Within PBE+D3(BJ), Al2S3 (P-3m1) (remark: without LO-TO splitting) is found to have a top zone-centre optical mode of 473 1/cm.

Within MACE-MPA-0 (machine-learned potential), Ge₃Mo₂Si₅Ta₂ (#38) is found to have a Voigt–Reuss–Hill shear modulus of 137.2 GPa, a Hill-averaged Young's modulus of 333.3 GPa, a Poisson's ratio (Voigt–Reuss–Hill average) of 0.215, a longitudinal acoustic velocity (polycrystalline average) of 6.603 km/s, a polycrystalline shear wave velocity of 3.980 km/s and a Debye temperature derived from elastic moduli of 536.4 K.

ordered Cd₀.₂₅Zn₀.₇₅Te (#160) was studied in MACE-MPA-0 (machine-learned potential), where its cell volume per atom equals 31.5 Å3/atom.

YTl3 (Pm-3m) (on the lattice of YIn3) was studied in DFT-PBEsol (remark: doubtful), where its average electron speed at the Fermi level equals 7.740 10⁵ m/s.

PbSi6C5Ge2 (R3m) was studied in SevenNet-0 (machine-learned potential) (remark: doubtful: it includes the strain energy of another functional's geometry), where its E_form equals 0.36 eV per atom.

Al₃N₈Nb₃ (#166) was studied in PET-OMAD-S (machine-learned potential), where its cell volume per atom equals 10.8 Å3/atom.

Fe2CoPd (Pmmm) was studied in EAM (force field), where its lowest zone-centre optic mode frequency (negative when imaginary) equals 109.4 1/cm.

Within PET-OMAD-S (machine-learned potential), ordered Sc₀.₈Ga₀.₂N (#139) is found to have a lowest zone-centre optic mode frequency (negative when imaginary) of 50.89 1/cm.

Within HSE06@PBE, ordered Ga₀.₅Al₀.₅N (#156) (uniaxially strained by +1.5% along [1-100], zero transverse strain) is found to have a calculated band gap of 4.06 eV.

Within DFT-PBEsol, Al₃In₂N₆Y (#8) (-0.5% biaxial strain parallel to (001)) is found to have an electron effective mass m* of 0.21 m0.

Within DFT-PBE, ReS₂TaTe₂ (#44) (+3% biaxial strain parallel to (010)) is found to have a calculated band gap of 0.00 eV.

ZrTaHf2N4 (R-3m) (on the lattice of ZrTaNb2N4) was studied in DFT-PBE, where its DOS within ~0.2 eV of EF equals 0.339 states/eV per atom.